Calculated properties

* Ca2PoTe (P4/mmm): RPA@r2SCAN energy of mixing from CaPo and CaTe in the Fm-3m structure 3.245 meV/atom
* Ba5TaNb3O15 (P3m1): r2SCAN volume 14 Å³/atom
* Cr2InCl6 (P-31m), (11-20) surface plane, film thickness 9.3 Å: r2SCAN electron affinity 5.7 eV
* GdNiPd3In (R3m): SevenNet-0 (machine-learned potential) volume 18 Å³/atom
* spinel zinc gallate, boron-on-zinc substitution, sublattice concentration 1/8: PBEsol calculated widest gap near the Fermi level 2.403 eV, calculated gap between filled and empty levels 0.000 eV
* Fe8MnSi15 (I4mm): r2SCAN lattice constant a 7.584 Å, lattice constant c 10.33 Å
* LaZnHfAs3 (P2_1/m), neutral V(La) center, periodic cell with 24 atoms: PBEsol density of states within about 0.4 eV of the Fermi level 0.324 states/eV per atom
* Y6Au5Sn (Cmmm), (010) surface plane, film thickness 7.6 Å: PBEsol density of states within about 0.2 eV of the Fermi level 0.771 states/eV per atom